Computed values

| Crystal | Symmetry | Case | Functional | Remark | Result |
|---|---|---|---|---|---|
| gallium mononitride | - | beryllium-scandium pair (Be_i–Sc_Ga), charge +2, Cs symmetry, local vibrational mode: the 5th highest of 7, in a phonon gap | r2SCAN meta-GGA | - | share of the mode's kinetic energy (on a Ga 2.29 Å from the defect's Be) 0.04; angle of the motion from the c axis (for the defect's Be) 35 degrees |
| rutile germanium(IV) oxide | - | nitrogen-gallium pair (N_O–Ga_Ge), charge +4, C1 symmetry, local vibrational mode: the 2nd highest of 2 found about its light atoms, mainly a stretch of O-N | r2SCAN meta-GGA | - | share of the mode's kinetic energy (on the defect's N) 0.64; share of the mode's kinetic energy (on an O 1.28 Å from the defect's N) 0.27; share of the mode's kinetic energy (on an O 1.26 Å from the defect's N) 0.06; angle of the motion from the c axis (for the defect's N) 38 degrees |
| HfSiO4 | I41/amd | F on O's site next to P on Si's site, charge -4, C1 symmetry, local vibrational mode: the 3rd highest of 3, mostly of atoms other than the defect's P and F, in a phonon gap | r2SCAN meta-GGA | may lie within the host's longitudinal optical band | share of the mode's kinetic energy (on a nearby O, the 4th highest in share of 5 such) 0.06; share of the mode's kinetic energy (on a nearby O, the 5th highest in share of 5 such) 0.03 |
| 2H-tungsten(IV) sulfide | P63/mmc | nitrogen-nitrogen pair (N_S–N_S), 2H polytype, at the measured lattice, charge 0, Cs symmetry, local vibrational mode: the 7th highest of 8, mostly of atoms other than the defect's N and N, in a phonon gap | r2SCAN meta-GGA | - | share of the mode's kinetic energy (on a W 2.00 Å from the defect's N) 0.32; share of the mode's kinetic energy (on a W 2.01 Å from the defect's N, the higher in share of 2 such) 0.16; share of the mode's kinetic energy (on a W 2.01 Å from the defect's N, the lower in share of 2 such) 0.15; share of the mode's kinetic energy (on a W 2.02 Å from the defect's N, the higher in share of 2 such) 0.10; share of the mode's kinetic energy (on a W 2.02 Å from the defect's N, the lower in share of 2 such) 0.10 |
| bixbyite diindium trioxide | - | titanium-carbon pair (Ti_In–C_O), charge +1, C1 symmetry, local vibrational mode: the 2nd highest of 2 | r2SCAN meta-GGA | - | share of the mode's kinetic energy (on the defect's C) 0.49; share of the mode's kinetic energy (on an O 1.51 Å from the defect's C) 0.29; share of the mode's kinetic energy (on a Ti 1.94 Å from the defect's C) 0.05; angle of the motion from a ⟨111⟩ direction (for the defect's C) 21 degrees |
| indium monophosphide | - | hydrogen-oxygen pair (H_i–O_P), charge +2, Cs symmetry, local vibrational mode: the highest of 5, mainly a stretch of O-H | r2SCAN meta-GGA | the structure may be metastable in r2SCAN | share of the mode's kinetic energy (on the defect's H) 0.94; share of the mode's kinetic energy (on the defect's O) 0.06; angle of the motion from a ⟨110⟩ direction (for the defect's H) 13 degrees |
| 2H-MoS2 | P63/mmc | Nb on Mo's site next to O on S's site, 2H polytype, at the measured lattice, charge -1, Cs symmetry, local vibrational mode: the 3rd highest of 4 | r2SCAN meta-GGA | may lie within the host's longitudinal optical band | share of the mode's kinetic energy (on the defect's O) 0.87; share of the mode's kinetic energy (on a Nb 2.08 Å from the defect's O) 0.04; share of the mode's kinetic energy (on a Mo 2.06 Å from the defect's O, the higher in share of 2 such) 0.03; share of the mode's kinetic energy (on a Mo 2.06 Å from the defect's O, the lower in share of 2 such) 0.03; angle of the motion from the c axis (for the defect's O) 89 degrees |
| zincblende carborundum | - | silicon self-interstitial (Si_i), 3C polytype, charge 0, C2v symmetry, local vibrational mode: the highest of 4, mainly a stretch of C-Si | r2SCAN meta-GGA | may lie within the host's longitudinal optical band | share of the mode's kinetic energy (on a C 1.77 Å from the defect's Si) 0.34; share of the mode's kinetic energy (on a nearby C) 0.33; share of the mode's kinetic energy (on the defect's Si) 0.11; share of the mode's kinetic energy (on a Si 2.11 Å from the defect's Si) 0.11 |